Simulation summary

We ran r2SCAN+rVV10 on CdAlAsSe (R3m, rhombohedral) and found that its field gradient Vzz (Cd) is -8.47 ×10²¹ V/m², its field gradient's asymmetry (Cd) is 0.00, its field gradient Vzz (Al) is 1.17 ×10²¹ V/m², its field gradient's asymmetry (Al) is 0.00, its quadrupole coupling size (Al) is 4.16 MHz and its highest NQR line (Al) is 1.25 MHz. When SrNiAuGa2 (P4/nmm, tetragonal) is calculated with r2SCAN, the field gradient Vzz (Sr) is 0.69 ×10²¹ V/m², the field gradient's asymmetry (Sr) is 0.00, the quadrupole coupling size (Sr) is 5.11 MHz, the highest NQR line (Sr) is 0.851 MHz, the field gradient Vzz (Ni) is 1.27 ×10²¹ V/m² and the field gradient's asymmetry (Ni) is 0.00. When Sr2Rh3Si (R-3m) is calculated with r2SCAN, the field gradient Vzz (Si) is -2.70 ×10²¹ V/m² and the field gradient's asymmetry (Si) is 0.00. When LaMgPt4 (F-43m, cubic) is calculated with r2SCAN, the field gradient Vzz (La) is 0.00 ×10²¹ V/m² and the field gradient Vzz (Mg) is 0.00 ×10²¹ V/m². When TlNpSe2Cl (P21/m) is calculated with r2SCAN+rVV10, the field gradient Vzz (Tl) is -3.80 ×10²¹ V/m², the field gradient's asymmetry (Tl) is 0.33, the field gradient Vzz (Cl) is 4.37 ×10²¹ V/m², the field gradient's asymmetry (Cl) is 0.25, the quadrupole coupling size (Cl) is 8.64 MHz and the highest NQR line (Cl) is 4.36 MHz. When CrIrAl5 (P4/mmm, tetragonal) is calculated with r2SCAN, the field gradient Vzz (Cr) is 0.47 ×10²¹ V/m², the field gradient's asymmetry (Cr) is 0.00, the quadrupole coupling size (Cr) is 1.70 MHz and the highest NQR line (Cr) is 0.848 MHz. When Sn2TaSe6 (C2/m, monoclinic) is calculated with r2SCAN+rVV10, the field gradient Vzz (Sn) is 3.72 ×10²¹ V/m², the field gradient's asymmetry (Sn) is 0.14, the field gradient Vzz (Ta) is -9.36 ×10²¹ V/m², the field gradient's asymmetry (Ta) is 0.49, the quadrupole coupling size (Ta) is 717 MHz and the highest NQR line (Ta) is 150 MHz. We ran r2SCAN on ordered ScIn0.5Ga0.5 (Pmma, orthorhombic) and found that its field gradient Vzz (In) is -1.52 ×10²¹ V/m², its field gradient's asymmetry (In) is 0.10, its quadrupole coupling size (In) is 28.4 MHz, its highest NQR line (In) is 4.74 MHz, its field gradient Vzz (Ga) is -1.52 ×10²¹ V/m² and its field gradient's asymmetry (Ga) is 0.64. When orthorhombic AgSCN (Pnnm) is calculated with r2SCAN, the field gradient Vzz (Ag) is -8.55 ×10²¹ V/m², the field gradient's asymmetry (Ag) is 0.70, the field gradient Vzz (C) is -2.87 ×10²¹ V/m², the field gradient's asymmetry (C) is 0.03, the field gradient Vzz (N) is -3.96 ×10²¹ V/m² and the field gradient's asymmetry (N) is 0.07. When Sm2Ta2O7Cl2 (C2/m, monoclinic) is calculated with r2SCAN, the field gradient Vzz (Ta) is 14.6 ×10²¹ V/m², the field gradient's asymmetry (Ta) is 0.06, the quadrupole coupling size (Ta) is 1121 MHz, the highest NQR line (Ta) is 240 MHz, the field gradient Vzz (Cl) is 3.55 ×10²¹ V/m² and the field gradient's asymmetry (Cl) is 0.94. When YRhGa (Pnma) is calculated with r2SCAN, the field gradient Vzz (Y) is 3.11 ×10²¹ V/m², the field gradient's asymmetry (Y) is 0.65, the field gradient Vzz (Rh) is 4.51 ×10²¹ V/m², the field gradient's asymmetry (Rh) is 0.25, the field gradient Vzz (Ga) is 5.68 ×10²¹ V/m² and the field gradient's asymmetry (Ga) is 0.19. When Hf2GaBi3 (P-4m2, tetragonal) is calculated with r2SCAN, the field gradient Vzz (Hf) is -4.42 ×10²¹ V/m², the field gradient's asymmetry (Hf) is 0.90, the quadrupole coupling size (Hf) is 360 MHz, the highest NQR line (Hf) is 70.4 MHz, the field gradient Vzz (Ga) is -10.9 ×10²¹ V/m² and the field gradient's asymmetry (Ga) is 0.00. When YZn6Ga6 (Immm) is calculated with r2SCAN, the field gradient Vzz (Y) is 1.18 ×10²¹ V/m² and the field gradient's asymmetry (Y) is 0.75. When Pb2SnAt6 (C2/m, monoclinic) is calculated with r2SCAN+rVV10, the field gradient Vzz (Pb) is -0.22 ×10²¹ V/m², the field gradient's asymmetry (Pb) is 0.97, the field gradient Vzz (Sn) is 0.23 ×10²¹ V/m² and the field gradient's asymmetry (Sn) is 0.75. We ran r2SCAN+rVV10 on Tl2Ca3I8 (C2/m, monoclinic) and found that its field gradient Vzz (Tl) is -6.66 ×10²¹ V/m² and its field gradient's asymmetry (Tl) is 0.35. When α-ThSi2-type LaSi2 is calculated with r2SCAN, the field gradient Vzz (La) is -1.51 ×10²¹ V/m², the field gradient's asymmetry (La) is 0.00, the quadrupole coupling size (La) is 7.52 MHz, the highest NQR line (La) is 1.61 MHz, the field gradient Vzz (Si) is -3.34 ×10²¹ V/m² and the field gradient's asymmetry (Si) is 0.89. We ran r2SCAN on Zr3ZnAl2 (P4/mmm) and found that its field gradient Vzz (Zn) is -3.63 ×10²¹ V/m², its field gradient's asymmetry (Zn) is 0.00, its quadrupole coupling size (Zn) is 10.7 MHz, its highest NQR line (Zn) is 3.21 MHz, its field gradient Vzz (Al) is -2.64 ×10²¹ V/m² and its field gradient's asymmetry (Al) is 0.00. When Li2TlPS4 (I-42m, tetragonal) is calculated with r2SCAN, the field gradient Vzz (P) is -0.35 ×10²¹ V/m², the field gradient's asymmetry (P) is 0.00, the field gradient Vzz (S) is 18.9 ×10²¹ V/m², the field gradient's asymmetry (S) is 0.01, the quadrupole coupling size (S) is 31.7 MHz and the highest NQR line (S) is 15.9 MHz. We ran r2SCAN+U on Ca2FeNbO6 (P2_1/c, monoclinic) and found that its field gradient Vzz (Nb) is -1.35 ×10²¹ V/m², its field gradient's asymmetry (Nb) is 0.77, its quadrupole coupling size (Nb) is 10.4 MHz and its highest NQR line (Nb) is 1.65 MHz. When Ca4AgAl3 (Pmm2) is calculated with r2SCAN, the field gradient Vzz (Ag) is 10.3 ×10²¹ V/m² and the field gradient's asymmetry (Ag) is 0.64. We ran r2SCAN on ScPd7Te2 (I4/mmm, tetragonal) and found that its field gradient Vzz (Sc) is 0.12 ×10²¹ V/m², its field gradient's asymmetry (Sc) is 0.00, its quadrupole coupling size (Sc) is 0.664 MHz, its highest NQR line (Sc) is 0.142 MHz, its field gradient Vzz (Te) is 1.69 ×10²¹ V/m² and its field gradient's asymmetry (Te) is 0.00. When NbNiB (C2/m) is calculated with r2SCAN, the field gradient Vzz (Nb) is 3.74 ×10²¹ V/m², the field gradient's asymmetry (Nb) is 0.81, the quadrupole coupling size (Nb) is 29.0 MHz, the highest NQR line (Nb) is 4.56 MHz, the field gradient Vzz (Ni) is -0.35 ×10²¹ V/m² and the field gradient's asymmetry (Ni) is 0.94. We ran r2SCAN on Sr3N2 (R-3, rhombohedral) and found that its field gradient Vzz (Sr) is -11.2 ×10²¹ V/m², its field gradient's asymmetry (Sr) is 0.69, its quadrupole coupling size (Sr) is 82.7 MHz and its highest NQR line (Sr) is 13.2 MHz. When ZrSnSe3S (Pmn2_1, orthorhombic) is calculated with r2SCAN+rVV10, the field gradient Vzz (Zr) is 5.56 ×10²¹ V/m², the field gradient's asymmetry (Zr) is 0.09, the quadrupole coupling size (Zr) is 23.6 MHz, the highest NQR line (Zr) is 7.08 MHz, the field gradient Vzz (Sn) is 6.66 ×10²¹ V/m² and the field gradient's asymmetry (Sn) is 0.02. When ZnCr2O7 (P2_1, monoclinic) is calculated with r2SCAN, the field gradient Vzz (Zn) is -3.40 ×10²¹ V/m², the field gradient's asymmetry (Zn) is 0.55, the quadrupole coupling size (Zn) is 10.0 MHz and the highest NQR line (Zn) is 2.85 MHz. We ran r2SCAN+rVV10 on C4H8Cl3MnN (Cmc2_1, orthorhombic) and found that its field gradient Vzz (N) is 1.84 ×10²¹ V/m², its field gradient's asymmetry (N) is 0.74, its quadrupole coupling size (N) is 0.911 MHz, its highest NQR line (N) is 0.853 MHz, its field gradient Vzz (Mn) is -1.11 ×10²¹ V/m² and its field gradient's asymmetry (Mn) is 0.93. When Ta2Nb5W (I4/mmm, tetragonal) is calculated with r2SCAN, the field gradient Vzz (Ta) is 1.69 ×10²¹ V/m², the field gradient's asymmetry (Ta) is 0.00, the quadrupole coupling size (Ta) is 129 MHz, the highest NQR line (Ta) is 27.7 MHz, the field gradient Vzz (W) is -2.62 ×10²¹ V/m² and the field gradient's asymmetry (W) is 0.00. We ran r2SCAN on Sc4CNS2 (P-3m1, trigonal) and found that its field gradient Vzz (S) is 2.47 ×10²¹ V/m², its field gradient's asymmetry (S) is 0.00, its quadrupole coupling size (S) is 4.14 MHz and its highest NQR line (S) is 2.07 MHz. We ran r2SCAN+rVV10 on Rb3CeY3Se8 (R-3m) and found that its field gradient Vzz (Y) is 1.36 ×10²¹ V/m² and its field gradient's asymmetry (Y) is 0.08. We ran r2SCAN+rVV10 on C14H4N2O8Pb2 (C2/c) and found that its field gradient Vzz (Pb) is -23.7 ×10²¹ V/m², its field gradient's asymmetry (Pb) is 0.49, its field gradient Vzz (N) is -7.57 ×10²¹ V/m², its field gradient's asymmetry (N) is 0.28, its quadrupole coupling size (N) is 3.74 MHz and its highest NQR line (N) is 3.06 MHz. We ran r2SCAN on Mg3Rh2Ga4 (C2/m, monoclinic) and found that its field gradient Vzz (Rh) is 2.68 ×10²¹ V/m² and its field gradient's asymmetry (Rh) is 0.69. We ran r2SCAN+U on langasite-type Sr3Fe3NbSi2O14 and found that its field gradient Vzz (Nb) is -5.14 ×10²¹ V/m², its field gradient's asymmetry (Nb) is 0.00, its quadrupole coupling size (Nb) is 39.7 MHz, its highest NQR line (Nb) is 6.62 MHz, its field gradient Vzz (Si) is -2.78 ×10²¹ V/m² and its field gradient's asymmetry (Si) is 0.01.